First-principles data

Within DFT-r2SCAN, Rh4Sc5Si10 in #127 is found to have a net magnetization of 0.00 Bohr magnetons per atom.
manganese in #213 was studied in DFT-r2SCAN, where its net magnetization equals 0.00 Bohr magnetons per atom.
Within DFT-HSE06, V2O11Se2 in #14 is found to have a calculated minimum direct band gap of 3.99 eV and a calculated band gap with SOC of 3.99 eV.
Within DFT-HSE06, AlCdSbS in #160 is found to have a cell volume per atom of 27.4 Å³ per atom.
Within an optimally tuned hybrid (PBE-based, with a spin-orbit correction), ZrSeS2 in #11 is found to have an offset of the lowest direct gap above the band gap, calculated with the optimally tuned hybrid of 0.07 eV.
Sc7As2Te2 in Imm2 was studied in r2SCAN+rVV10, where its elongation of the equilibrium crystal shape equals 1.13, its Wulff shape flatness equals 1.1, its area fraction of the dominant facet family in the Wulff shape equals 19 %, its average surface energy of the equilibrium crystal shape equals 1.15 J m⁻², its 5 nm particle formation energy equals -0.890 eV atom⁻¹ and its Wulff crystal sphericity equals 0.95.
Mg2Ir5SiB2 in P4/mbm was studied in DFT-r2SCAN, where its net magnetization equals 0.00 Bohr magnetons per atom.
Within DFT-r2SCAN, a (1 3 -1)-oriented Ta8La7CaO8N16 surface in #1 is found to have an E_surf of 1.53 J m⁻².
Within DFT-r2SCAN, Sc3SbO7 in #20 is found to have a cell volume per atom of 11.5 Å³ per atom.
Within r2SCAN+rVV10, Ta2Te3 in #12 is found to have a formation enthalpy of -0.41 eV atom⁻¹.
Within DFT-r2SCAN, AuLaSb in #194 is found to have a net magnetization of 0.00 Bohr magnetons per atom.
Within DFT-r2SCAN, Ta15Zn32BiO72 in #143 is found to have a theoretical density of 7.78 g/cm^3, a decomposition energy ΔE_d (compound minus competing phases) of 36 meV/atom and a cohesive energy of 5.35 eV atom⁻¹.